Task: estimate the PBEsol ΔSCF on r2SCAN+rVV10 geometries result for a surface Ti atom (bonded to 5 N, and to Cl of the adsorbate; 0.1 Å below the adsorbate-free surface's top heavy atom; one of 2 alike) beside intact adsorbed HfCp2Cl2 on clean TiN(100) surface (coverage 0.86 × 10¹⁴ cm⁻²) (remark: its lab check passed, but had no case like this).
Answer: core-level Ti 2p3/2 binding-energy shift (relative to the substrate's own line) 0.12 eV

Task: estimate the RPBE ΔSCF on r2SCAN+rVV10 geometries result for a surface Ti atom (bonded to 7 Si, and to 5 C of the adsorbate; 0.4 Å above the adsorbate-free surface's top heavy atom) beside reacted TiCp(NMe2)3 (split into C6H18N3Ti (on Si and Ti) and C5H5 (on Ti)) on pristine C54 TiSi$_{2}$(001) (coverage 0.64 × 10¹⁴ cm⁻²) (remark: its lab check passed, but had no case like this; the thin slab distorts; the surface is metastable, as it has a lower form; other products may be lower).
Answer: core-level Ti 2p3/2 binding-energy shift (relative to the substrate's own line) 0.84 eV